Computed values

1. cesium vanadium oxide Cs<sub>3</sub>VO<sub>4</sub> (Imm2, No. 44), constrained to the Cs<sub>3</sub>TaO<sub>4</sub> lattice: LDA+U CBM effective mass 0.60 m_0
2. tetragonal scheelite LuNbO<sub>4</sub>, (001) biaxial strain, ε = +0.8%: DFT (r2SCAN) CBM effective mass 2.29 m_0
3. indium tungsten oxide In<sub>6</sub>WO<sub>12</sub> (R-3, No. 148), uniaxially strained by +3.6% along [0001]: TPSS CBM effective mass 0.23 m_0
4. potassium magnesium iridium chloride KMgIrCl<sub>6</sub> (P312, No. 149), constrained to the RbMgIrCl<sub>6</sub> lattice: LDA+SOC CBM effective mass 5.35 m_0
5. InSiGe2C3N (Pm), on the lattice of GaSiGe2C3N: DFT-PBEsol CBM effective mass 0.37 m_0
6. SrSbVO<sub>5</sub> (P-1, No. 2), -3% equibiaxial strain in (100), other strain components zero: DFT-PBEsol CBM effective mass 2.55 m_0
7. indium scandium oxide InSc<sub>3</sub>O<sub>6</sub> (Cm, No. 8): TPSS CBM effective mass 0.59 m_0
8. BaSrZr2O6 (Imm2), +1% uniaxial strain along [100]: DFT-PBEsol CBM effective mass 0.66 m_0
9. MgAg<sub>2</sub>SiTeSe<sub>3</sub> (Cm, No. 8): OFR2 CBM effective mass 0.14 m_0
10. C₁₂H₈AgN₅Te₃ (C2): rVV10 (remark: doubtful: the cell isn't fully relaxed) CBM effective mass 2.44 m_0
11. Sn<sub>3</sub>GeSi<sub>2</sub> (C222<sub>1</sub>, No. 20): SCAN CBM effective mass 0.02 m_0
12. NaSnF2Br (P21/m): DFT-PBEsol (remark: doubtful) CBM effective mass 0.64 m_0
13. MgTe (P-3m1): DFT (LDA) CBM effective mass 0.26 m_0
14. Ba<sub>2</sub>AgSbO<sub>6</sub> (I4/m, No. 87), uniaxially strained by -1.2% along [001]: hybrid DFT (HSE06) CBM effective mass 2.97 m_0
15. Pb<sub>4</sub>MgS<sub>2</sub>Se<sub>3</sub> (R-3m, No. 166): hybrid DFT (HSE06) CBM effective mass 0.25 m_0
16. SiBr<sub>3</sub> (R-3, No. 148): PBEsol+D3 (remark: doubtful) CBM effective mass 1.19 m_0
17. cesium rubidium bismuth oxide CsRb<sub>2</sub>BiO<sub>4</sub> (I-42m, No. 121): DFT-PBEsol CBM effective mass 0.60 m_0
18. BaSr2Bi2O6 (I4/mmm): WC CBM effective mass 0.55 m_0
19. C<sub>2</sub>H<sub>8</sub>MgN<sub>2</sub>O<sub>4</sub>Te<sub>2</sub> (P2<sub>1</sub>/c, No. 14), under 8 GPa pressure: rVV10 CBM effective mass 1.77 m_0
20. Cu<sub>4</sub>Cd<sub>2</sub>SiGeS<sub>8</sub> (Amm2, No. 38): DFT-PBEsol CBM effective mass 0.13 m_0
21. C<sub>7</sub>H<sub>8</sub>N<sub>2</sub>O<sub>2</sub> (P-1, No. 2): rVV10 (remark: doubtful) CBM effective mass 6.49 m_0
22. C<sub>6</sub>H<sub>11</sub>AuCl<sub>2</sub>S<sub>3</sub> (P2<sub>1</sub>2<sub>1</sub>2<sub>1</sub>, No. 19): BEEF-vdW CBM effective mass 2.71 m_0
23. BaCaZr2O6 (Amm2), on the lattice of BaCaTi2O6: DFT-PBEsol CBM effective mass 0.50 m_0
24. YBO<sub>2</sub>Se (Cmc2<sub>1</sub>, No. 36), uniaxially strained by -1.2% along [010]: hybrid DFT (HSE06) CBM effective mass 1.22 m_0
25. zinc molybdenum oxide Zn<sub>2</sub>MoO<sub>4</sub> (C2/c, No. 15): DFT (r2SCAN) (remark: doubtful: the cell may not be fully relaxed) CBM effective mass 0.54 m_0
26. potassium titanium oxide K<sub>2</sub>Ti<sub>4</sub>O<sub>9</sub> (C2/m, No. 12), under 8 GPa pressure: r2SCAN+D3(BJ) (remark: doubtful) CBM effective mass 2.47 m_0
27. cubic K2SnCl6 (Fm-3m): DFT (r2SCAN) CBM effective mass 0.48 m_0
28. KBa<sub>2</sub>O<sub>6</sub>I (R-3, No. 148), under uniaxial strain of +1.6% in the [11-20] direction, other dimensions fixed: vdW-DF-cx CBM effective mass 0.58 m_0
29. Al<sub>4</sub>SnSb<sub>2</sub>Se (I-42m, No. 121): DFT (r2SCAN) CBM effective mass 0.19 m_0
30. NaMg<sub>2</sub>AlSeS<sub>3</sub> (Cm, No. 8), (010) biaxial strain, ε = -2%: GLLB-SC CBM effective mass 0.30 m_0
31. C<sub>6</sub>H<sub>23</sub>N<sub>3</sub>NiO<sub>7</sub>Se (P-1, No. 2): vdW-DF-cx (remark: doubtful) CBM effective mass 8.49 m_0
32. C12H4I4Te2S4 (P-1): r2SCAN+D3(BJ) CBM effective mass 0.65 m_0